Calculated properties

1. tetragonal ScHfSn (space group #129), (100) surface, t$_{film}$ = 6.3 Å: HISS density of states within about 0.2 eV of the Fermi level 0.775 states/eV per atom
2. Nb3CN2 (space group Immm): DFT-PBEsol density of states within about 0.2 eV of the Fermi level 0.423 states/eV per atom
3. NpAs2 (space group P4/nmm), (100) surface, 7.8 Å film: PBEsol+SOC density of states within about 0.2 eV of the Fermi level 1.757 states/eV per atom, largest spin moment on one atom 3.130 μB, largest orbital moment on one atom, in size 3.394 μB
4. tetragonal Hf$_{2}$MnRh (space group #123): DFT-HSE06 density of states within about 0.2 eV of the Fermi level 0.209 states/eV per atom
5. hexagonal WCr$_{2}$ (space group #194), (10$\bar{1}$0) surface, t$_{film}$ = 12.4 Å: DFT-r2SCAN density of states within about 0.2 eV of the Fermi level 1.099 states/eV per atom
6. Zr$_{4}$NbC$_{4}$, (001) surface slab, around 9 Å in thickness, indices relative to the ordered structure's axes: DFT-r2SCAN density of states within about 0.2 eV of the Fermi level 0.428 states/eV per atom
7. orthorhombic TaIrSi (space group #62), (001) surface, t$_{film}$ = 14.5 Å: DFT-r2SCAN density of states within about 0.2 eV of the Fermi level 0.562 states/eV per atom
8. tetragonal SrPdAuAs$_{2}$ (space group #129), (100) surface, t$_{film}$ = 6.7 Å: vdW-DF3-opt1 density of states within about 0.2 eV of the Fermi level 0.686 states/eV per atom
9. cubic Pd$_{2}$AuBi (space group #225), (110) surface, t$_{film}$ = 7.0 Å: r2SCAN+SOC density of states within about 0.2 eV of the Fermi level 0.411 states/eV per atom
10. YbHg (space group Pm-3m): MS-PBEl (remark: doubtful) density of states within about 0.2 eV of the Fermi level 0.485 states/eV per atom, mean Fermi velocity 7.923 10⁵ m/s
11. hexagonal Ti$_{3}$Cu$_{4}$Ge$_{2}$ (space group #189): DFT-PBEsol density of states within about 0.2 eV of the Fermi level 0.480 states/eV per atom, shear modulus (Hill average) 79.63 GPa, Young's modulus (Hill average) 204.1 GPa, elastic constant C11 251.8 GPa, elastic constant C12 95.02 GPa, elastic constant C13 121.5 GPa
12. Ba3Cu2O5 (space group Immm): DFT-r2SCAN density of states within about 0.2 eV of the Fermi level 0.208 states/eV per atom
13. Ti3NbRu4 (space group P4/mmm): GAM density of states within about 0.2 eV of the Fermi level 0.441 states/eV per atom
14. YRhGa (space group Pnma), (010) surface, 4.3 Å film: DFT (LDA) (remark: doubtful) density of states within about 0.2 eV of the Fermi level 0.848 states/eV per atom
15. tetragonal TiAu$_{4}$ (space group #87), (101) surface, t$_{film}$ = 16.9 Å: LDA (VWN) density of states within about 0.2 eV of the Fermi level 0.516 states/eV per atom
16. tetragonal IrPtNi$_{2}$Al$_{4}$ (space group #107): OFR2 density of states within about 0.2 eV of the Fermi level 0.456 states/eV per atom
17. Ta2Mo2CN (space group P-3m1), (10-10) surface, 13.4 Å film: HSE03+SOC density of states within about 0.2 eV of the Fermi level 0.561 states/eV per atom
18. Sr$_{3}$MgIn$_{2}$, (110) surface slab, thickness ≈ 9 Å, Cd substituted for the outermost In: DFT-HSE06 (remark: doubtful) density of states within about 0.2 eV of the Fermi level 0.666 states/eV per atom
19. monoclinic TiMn$_{2}$S$_{6}$ (space group #12), freestanding sheet, 1L: rVV10 density of states within about 0.2 eV of the Fermi level 0.238 states/eV per atom, spin polarisation near the Fermi level -36.44 %, largest spin moment on one atom 2.752 μB
20. cementite-type Cr$_{3}$C, (010) surface, t$_{film}$ = 6.6 Å: DFT-PBEsol density of states within about 0.2 eV of the Fermi level 0.984 states/eV per atom, spin polarisation near the Fermi level 3.52 %, largest spin moment on one atom 0.737 μB
21. tetragonal ScTe$_{4}$ (space group #124): DFT-r2SCAN density of states within about 0.2 eV of the Fermi level 0.324 states/eV per atom
22. InSn (space group P-6m2), (11-20) surface, 19.4 Å film: DFT-PBEsol (remark: doubtful) density of states within about 0.2 eV of the Fermi level 0.595 states/eV per atom
23. tetragonal La$_{6}$ZnIn (space group #139), (100) surface, t$_{film}$ = 10.6 Å: DFT-HSE06 density of states within about 0.2 eV of the Fermi level 0.880 states/eV per atom
24. trigonal Rh$_{2}$NiIn$_{3}$ (space group #164), (10$\bar{1}$0) surface, t$_{film}$ = 11.6 Å: HSE12s density of states within about 0.2 eV of the Fermi level 0.387 states/eV per atom
25. orthorhombic Rh$_{2}$InP (space group #59), (100) surface, t$_{film}$ = 7.1 Å: HISS density of states within about 0.2 eV of the Fermi level 0.259 states/eV per atom
26. Ca2Pd6Sb (space group C2/m): r2SCAN-L density of states within about 0.2 eV of the Fermi level 0.483 states/eV per atom
27. tetragonal Ti$_{2}$Ag (space group #139): DFT-PBEsol density of states within about 0.2 eV of the Fermi level 0.723 states/eV per atom, mean Fermi velocity 3.319 10⁵ m/s
28. MgAg$_{3}$In$_{3}$, (0001) surface slab, thickness t ≈ 11 Å (ordered-cell indices), Zn substitution at the outermost In sites: DFT-r2SCAN density of states within about 0.2 eV of the Fermi level 0.418 states/eV per atom
29. ZrV2Ga4 (space group I4/mmm), (101) surface, 8.0 Å film: DFT (LDA) density of states within about 0.2 eV of the Fermi level 0.895 states/eV per atom
30. monoclinic Ti$_{5}$TaN$_{6}$ (space group #12), (010) surface, t$_{film}$ = 4.5 Å: DFT-HSE06 density of states within about 0.2 eV of the Fermi level 0.367 states/eV per atom
31. tetragonal Y$_{2}$ZnIn (space group #123): DFT (LDA) density of states within about 0.2 eV of the Fermi level 0.761 states/eV per atom, mean Fermi velocity 3.154 10⁵ m/s
32. WMo3C4 (space group Pmn21), (100) surface, 5.8 Å film: DFT-HSE06 density of states within about 0.2 eV of the Fermi level 0.411 states/eV per atom